DFT results

Crystal	Space group	System	Functional	Remark	Result
Ba2Cu4SnGe3	C222	Sb substituting for Ge (4-fold site), 1 in 9	r²SCAN	-	density of states within about 0.4 eV of the Fermi level 0.483 states/eV per atom
ordered Hf₀.₅Ti₀.₅Ni	#11	-	MACE-MPA-0 (machine-learned potential)	-	lowest optical phonon at the zone centre (negative if imaginary) 77.49 cm⁻¹
Pb₃SnO₆(112̄0)	#148	8.9 Å thick layer	HSEsol	doubtful: the cells may differ in a second way, such as a distortion that only some of them made, so their differences needn't come from the stated change	electron affinity 4.08 eV
HfZr3Ta2N6	Cm	-	GGA-PBEsol	-	density of states within about 0.4 eV of the Fermi level 0.335 states/eV per atom
Fe₃As(101̄0)	#194	13.0 Å thick layer	optB86b-vdW	doubtful: it includes the strain energy of another functional's geometry	surface energy 1.14 J/m2
Zr₂InN	#194	Si-for-In substitution (Si_In), site fraction 1/8	PET-OMat-S (machine-learned potential)	-	substitution energy 0.13 eV
MoCr₄Pt	#216	W-for-Cr substitution (W_Cr), site fraction 1/16	r²SCAN	-	substitution energy 0.36 eV
Th₂N₂Se	#164	Sb-for-Se substitution (Sb_Se), site fraction 1/6	r²SCAN	doubtful	largest spin moment on one atom 0.470 μB
MgLa₃Al₂	#164	-	r2SCAN+SOC	-	density of states within about 0.4 eV of the Fermi level 0.689 states/eV per atom
CaPd₁₂	#191	-	N12	-	density of states within about 0.4 eV of the Fermi level 1.437 states/eV per atom
Nb2Sn3S6Se4	P1	V substituting for Sn (next to 4 S and 2 Se), 1 in 6	SevenNet-l3i5+D3(BJ) (machine-learned potential)	-	substitution energy -1.15 eV
scheelite-type SrMoO₄	#88	vanadium-for-Sr substitution, site fraction 1/8	r2SCAN+D3(BJ)-ATM	-	net spin moment of the cell 3 μB; largest spin moment on one atom 2.305 μB
Y3Cu4Zn2	C2/m	(010) surface, 4.3 Å film	LDA	-	work function 3.04 eV
MgLaNO	Pca21	Sb substituting for Mg, 1 in 8	r2SCAN+D3(BJ)	-	net spin moment of the cell 1 μB; largest spin moment on one atom 0.068 μB
Mg₃S₂Se	#9	-	BLYP	-	calculated widest gap near the Fermi level 3.182 eV; calculated gap between filled and empty levels 3.182 eV
Ca₂AsI(112̄0)	#166	6.5 Å thick layer	HISS+SOC	-	calculated smallest direct gap 1.455 eV